First-principles data

| Compound | Symmetry | Theory | Remark | Result |
|---|---|---|---|---|
| Sr3C3Te | P-6m2 | r2SCAN meta-GGA | signs depend on the cell's orientation | d22 -27.6 pC/N |
| LaVN3 | P1 | r2SCAN meta-GGA | signs depend on the cell's orientation | d11 4.9 pC/N; d12 -6.1 pC/N; d13 4.9 pC/N; d14 -5.2 pC/N; d15 -16.4 pC/N; d16 20.4 pC/N |